DFT results

[PBEsol ΔSCF on r2SCAN+rVV10 geometries] bare (110) face of GaAs, N atom (bonded to H and 2 C, and to Ga of the surface) of intact adsorbed HNMe2, adsorbed at a surface density of 0.74 × 10¹⁴ per cm² (remark: its lab check passed, but had no case like this): core-level N 1s binding energy (from the vacuum level of the adsorbate-free surface, calibrated to one measured line) = 405.32 eV
[rev-vdW-DF2] (101) surface of α-cristobalite SiO₂ with 4.9 Q³ silanols/nm², band of the umbrella of CH3 bonded to Al (3 modes per cell) at the reacting site after the step O-SiMe3* + [AlMe2(OiPr)]2 → O-Al2Me3(OiPr)2* + SiMe4 (earlier: SiMe3(NMe2) binds at O-H and loses NMe2 as HNMe2), 1.6 nm² per periodic cell (remark: not checked against measurements; the product may have lower forms): infrared intensity (per cell, field normal to the surface) = 53 km/mol